Relaxed structures from a DFT study of the aqueous cleavage of the Si-N bond of SiF3-NHSiF3 (a cluster model of silicon nitride) by HF; 3 further explicit waters

They can include metastable forms and fragments. Learned potentials proposed many of the starting structures.

The reactants' complex (7 F, 8 H, 1 N, 3 O and 2 Si atoms, singlet), relaxed in B3LYP-D4 in a continuum of water:
21
pbc="F F F"
F 2.16 1.263 2.071
Si 1.874 0.126 0.99
F 2.255 0.828 -0.383
F 2.931 -1.021 1.27
N 0.282 -0.377 1.159
Si -0.5 -1.852 0.993
F -1.665 -1.919 2.081
F -1.267 -2.104 -0.375
F 0.435 -3.101 1.268
F 1.456 -1.803 -1.032
O -1.022 1.58 -1.5
O -1.56 1.782 1.247
O 0.258 -0.476 -2.64
H -0.376 0.408 1.357
H 0.963 -1.235 -1.735
H -1.84 1.8 -1.971
H -1.249 1.642 -0.545
H -2.468 1.612 1.547
H -1.313 2.629 1.65
H -0.218 0.275 -2.183
H 0.865 -0.058 -3.271

The products' complex (7 F, 8 H, 1 N, 3 O and 2 Si atoms, singlet), relaxed in B3LYP-D4 in a continuum of water:
21
pbc="F F F"
F 3.219 0.475 0.508
Si 2.121 1.242 -0.352
F 2.881 2.508 -0.961
F 1.817 0.319 -1.61
N 0.759 1.818 0.448
Si -0.27 -1.681 1.692
F -0.402 -0.211 2.408
F 0.9 -2.671 2.246
F 0.82 -1.018 0.585
F -1.361 -2.328 2.795
O -1.259 -2.096 0.403
O -1.502 1.518 -1.253
O -1.365 -0.891 -1.839
H 0.348 1.242 1.186
H -0.545 -1.06 -2.337
H -2.092 -2.536 0.633
H -0.71 1.719 -0.687
H 0.78 2.8 0.729
H -1.411 0.156 -1.619
H -1.299 -1.403 -0.947
H -1.429 2.097 -2.028

An intermediate (7 F, 8 H, 1 N, 3 O and 2 Si atoms, singlet), relaxed in B3LYP-D4 in a continuum of water:
21
pbc="F F F"
F -0.544 -3.578 1.374
Si -0.931 -2.08 0.992
F -0.906 -1.285 2.373
F -2.472 -2.144 0.579
N -0.062 -1.394 -0.262
Si 1.637 -1.062 -0.254
F 1.539 -0.329 -1.791
F 2.232 0.344 0.36
F 1.742 -1.771 1.287
F 2.775 -2.08 -0.818
O -1.482 1.923 -0.079
O -0.363 1.551 -2.294
O 0.296 1.877 1.71
H -0.597 -1.119 -1.086
H -0.748 1.902 0.666
H -2.12 1.209 0.103
H 1.096 1.453 1.343
H -0.973 1.203 -2.964
H -1.031 1.735 -1.013
H 0.568 2.772 1.969
H 0.342 0.874 -2.198

An intermediate (7 F, 8 H, 1 N, 3 O and 2 Si atoms, singlet), relaxed in B3LYP-D4 in a continuum of water:
21
pbc="F F F"
F -0.58 -1.339 -3.328
Si -1.139 -1.194 -1.859
F -2.661 -0.77 -2.03
F -1.171 -2.586 -1.117
N -0.317 0.016 -0.93
Si 1.648 -0.356 -0.566
F 1.138 -1.122 0.824
F 1.442 -1.743 -1.497
F 1.962 0.588 -1.912
F 3.254 -0.642 -0.266
O -1.932 0.054 1.458
O 1.673 1.199 0.421
O 0.135 1.574 2.387
H -0.389 0.933 -1.391
H 1.057 1.344 1.248
H -2.811 0.46 1.386
H -2.083 -0.813 1.867
H -0.828 0.118 -0.026
H 1.766 2.035 -0.065
H 0.499 1.218 3.213
H -0.663 1.026 2.184

An intermediate (7 F, 8 H, 1 N, 3 O and 2 Si atoms, singlet), relaxed in B3LYP-D4 in a continuum of water:
21
pbc="F F F"
F 1.695 -2.506 2.082
Si 0.62 -1.589 1.326
F 0.427 -0.331 2.298
F -0.759 -2.389 1.474
N 1.117 -1.267 -0.219
Si 0.278 -0.23 -1.418
F -0.688 0.536 -2.554
F 0.996 1.252 -0.95
F 1.457 -0.525 -2.573
F -0.997 -0.061 -0.271
O -0.682 -1.86 -2.056
O -1.884 1.944 1.28
O 0.359 2.877 0.935
H 2.034 -1.62 -0.491
H -1.75 1.126 0.749
H -0.951 -1.846 -2.991
H -0.197 -2.69 -1.912
H -0.64 2.51 1.179
H -2.063 1.649 2.188
H 0.938 2.757 1.711
H 0.69 2.262 0.214

An intermediate (7 F, 8 H, 1 N, 3 O and 2 Si atoms, singlet), relaxed in B3LYP-D4 in a continuum of water:
21
pbc="F F F"
F -0.28 3.107 0.313
Si 0.762 2.025 -0.171
F 0.781 2.039 -1.752
F 2.197 2.456 0.324
N 0.325 0.458 0.413
Si 0.952 -0.119 2.186
F -0.142 -1.304 2.086
F 2.406 -0.354 1.522
F 0.541 1.365 2.701
F 1.451 -0.582 3.685
O -2.412 0.29 0.107
O -1.875 -1.33 -2.024
O 0.874 -1.551 -1.494
H 0.609 -0.281 -0.277
H -2.878 -0.219 0.788
H -2.335 -0.318 -0.672
H 1.153 -2.411 -1.142
H -2.004 -0.899 -2.882
H -0.901 -1.431 -1.932
H 1.515 -1.342 -2.192
H -0.737 0.399 0.412

An intermediate (7 F, 8 H, 1 N, 3 O and 2 Si atoms, singlet), relaxed in B3LYP-D4 in a continuum of water:
21
pbc="F F F"
F 1.347 2.996 1.752
Si 0.241 1.886 2.035
F -0.488 2.341 3.378
F 1.079 0.586 2.454
N -0.891 1.657 0.829
Si -0.549 1.174 -0.8
F -2.165 1.144 -1.223
F -0.214 2.274 -1.953
F 1.097 1.057 -0.399
F 1.627 -1.937 -1.001
O -2.366 -1.83 -2.208
O 2.692 -1.394 1.075
O -0.452 -0.476 -1.313
H -1.868 1.824 1.074
H 2.085 -1.714 -0.096
H -3.099 -1.891 -1.572
H -2.096 -2.748 -2.373
H 2.737 -2.162 1.67
H -1.261 -1.035 -1.673
H 0.378 -1.03 -1.204
H 2.165 -0.723 1.549
